First-principles data

crystal & method & remark & result \\
\hline
P4$_{2}$/ncm AuBr(001) grown on P6$_{3}$/mmc WSe$_{2}$(0001) & r2SCAN+rVV10 & - & separation work 0.249 J m⁻²; shortest nearest-neighbour distance across the interface 3.59 Å; dipole-induced potential shift at the interface -0.0349 eV \\
Fm-3m Cu(111) on Amm2 La4O4Se3(010) & r2SCAN+rVV10 with HSE06 band edges & this method failed a lab check: a barrier's change between two metals on one substrate & Φ$_{Bn}$ 0.760 eV; Φ$_{Bp}$ 1.47 eV \\
P-3m1 ZrSe2(0001) on C2/c BiVO4(110) & r2SCAN+rVV10 with HSE06 band edges & - & valence band offset ΔE$_{v}$ (positive if lower in the substrate) 0.587 eV; conduction band offset ΔE$_{c}$ (positive if lower in the substrate) -1.71 eV \\
Pm$\bar{3}$m RuAl(110) grown on Pm$\bar{3}$m TiRe(110) & r2SCAN+rVV10 & - & separation work 6.00 J m⁻²; shortest nearest-neighbour distance across the interface 2.59 Å; ΔΦ (film relative to the substrate) -0.0114 eV \\
amorphous Sc0.7Nb0.3O1.8 on GaN & dielectric-dependent PBE0 & a learned potential made the glass & calculated E$_{g}$ of the dielectric 5.45 eV \\
P63/mmc LiNbO2(0001) on Pbam Bi2Al4O9(010) & r2SCAN+rVV10 & - & separation work 0.756 J m⁻²; shortest nearest-neighbour distance across the interface 1.96 Å; dipole-induced potential shift at the interface -0.949 eV \\
CdZnTe$_{2}$(110)/K interface & DFT (r2SCAN) & - & γ$_{int}$ -1.73 J m⁻² \\
P2$_{1}$/m HfS$_{3}$(001)/P4/mbm RbAlF$_{4}$(100) interface & r2SCAN+rVV10 with HSE06 band edges & - & valence band offset ΔE$_{v}$ (positive if lower in the substrate) 3.11 eV; conduction band offset ΔE$_{c}$ (positive if lower in the substrate) -4.61 eV \\